| Crystal | Case | Method | Shortest bond from adsorbate Ga to surface Mo [Å] |
|---|---|---|---|
| GaCl₃ on the bare molybdenum (110) surface | coverage 0.89 per nm², reacted: split into Ga (on Mo) and 3 × Cl (on Mo), 3 Ga-Cl bonds opened | vdW-DF2 | 2.64 |